Computed values

Compound & Space group & Functional & Result & lab value \\
\hline
beta-yttrium trialuminide & No. 166 & r²SCAN & rigidity modulus 54.9 GPa; Young's modulus (Y) 133 GPa; Poisson's ratio σ 0.21; theoretical density 3.63 g/cm^3; bulk modulus of elasticity 74.6 GPa; universal elastic anisotropy (A$_{U}$) 0.42 & YAl3 (hexagonal, high-temperature): density = 3.6 g/cm³ \\
Mg-Ti-Pt-Cu compound MgTiPtCu & No. 216 & r²SCAN & reflectance at 450 nm 35 %; reflectance at 550 nm 58 %; reflectance at 633 nm 55 %; reflectance at 650 nm 56 % & - \\
Nb-Fe-Co-Zn compound NbFeCoZn & No. 216 & r²SCAN & bulk modulus B$_{0}$ 157 GPa & - \\
V-Ni-In compound VNi$_{12}$In$_{3}$ & No. 123 & r²SCAN & resistivity–mean free path product along the worst axis 34.8 ×10⁻¹⁶ Ω m²; spin polarisation of the current 16 % & - \\
Ag2CdSnBr6 & R3 & r2SCAN+rVV10 shifted to the HSE06 gap & direct absorption onset at α = 1 μm⁻¹ 3.32 eV; computed E$_{onset}$ − E$_{g}$ 0.35 eV; direct absorption onset at α = 10 μm⁻¹ 3.38 eV; absorption coefficient at 589 nm from direct transitions 0.00 per μm; theoretical maximum power conversion efficiency of a 0.5 μm thick solar cell from direct absorption 1.9 % & - \\
lithium plutonium sulfide LiPuS$_{2}$ & No. 166 & r²SCAN & conduction-band effective mass 12.00 m₀ & - \\
scandium indium sulfide Sc$_{2}$In$_{2}$S & No. 166 & r²SCAN & Sc 3d PDOS per atom integrated over occupied states 2.0; barycentre of the filled part of the Sc 3d band referenced to the Fermi energy -2.31 eV; In 5s PDOS per atom integrated over occupied states 1.2; barycentre of the filled part of the In 5s band referenced to the Fermi energy -5.11 eV; In 5p PDOS per atom integrated over occupied states 2.0; barycentre of the filled part of the In 5p band referenced to the Fermi energy -2.26 eV & - \\
barium tin antimonide BaSn$_{2}$Sb$_{2}$ & No. 166 & r2SCAN+rVV10 & Bader partial charge averaged over Ba sites 1.23 e; Bader partial charge averaged over Sn sites 0.35 e; Bader partial charge averaged over Sb sites -0.97 e & - \\